First-principles data

* rhombohedral LaGaO3 (R-3c), started as R-3c: MACE-MPA-0+D3(BJ) (machine-learned potential) formation energy -2.95 eV/atom
* Ga4TeSe3 (P3m1): DFT (PBE) (remark: doubtful: it includes the strain energy of another functional's geometry) formation energy -0.50 eV/atom
* intermetallic Li3Pd (I4/mmm): DFT (PBEsol) formation energy -0.25 eV/atom
* B4N3As (P-6m2): r²SCAN+D3(BJ) formation energy 0.13 eV/atom
* In2PCl (P-6m2): DFT-LDA formation energy -0.25 eV/atom
* ordered Hf0.75Zr0.25O2 (P1), P1 order with 41% unlike pairs: DFT (PBEsol) formation energy -3.66 eV/atom
* ordered Zn0.5Cd0.5Se0.5Te0.5 (Pmm2): DFT (PBE) formation energy -0.53 eV/atom
* ordered Si0.5Ge0.5 (I-4m2): SCAN formation energy 0.42 eV/atom
* NaBaHfBiO6 (P42/mmc): r2SCAN meta-GGA formation energy -2.48 eV/atom
* ordered Mo0.5W0.5SSe (P-6m2): DFT (PBE) (remark: doubtful: it includes the strain energy of another functional's geometry) formation energy -0.69 eV/atom
* cubic tricesium antimonide (Fm-3m): PET-OMat-S (machine-learned potential) formation energy -0.34 eV/atom
* ruthenium nickel silicide (RuNi2Si6) (P-3m1): r2SCAN meta-GGA formation energy -0.35 eV/atom